First-principles data

Formula; Symmetry; Theory; E_form [eV/atom]
HgIn2S4 (mercury thioindate); I-4; PBEsol+D3; -0.6